When monoclinic BiRhI6 [C2] ([100] axis strained uniaxially by -2.25%) is calculated with r2SCAN+D3(BJ) (remark: without LO-TO splitting), the ω_max(Γ) is 200 cm^-1.
When orthorhombic HfNb5 [Cmmm] is calculated with DFT (r2SCAN), the elastic Debye temperature θ_D is 224.6 K.
We ran PET-OMat-S (machine-learned potential) on hexagonal Zr2GeN [P6_3/mmc] and found that its K_0 is 152 GPa.
We ran DFT (r2SCAN) on trigonal In6PAs5 [P3m1] (remark: doubtful: the gap is so narrow that the bands may be inverted) and found that its average electron effective mass is 0.02 m_e.